DFT results

ordered Ga0.5Al0.5As0.5Sb0.5 (space group P3m1, #156); GGA-PBE (remark: doubtful); elastic stiffness constant C44: 26.13 GPa; Poisson's ratio (Hill): 0.283; empirical Vickers hardness estimate: 4.089 GPa
HfTi2 (space group C2/m, #12); GGA-PBE; density of states within about 0.2 eV of the Fermi energy: 1.101 states/eV per atom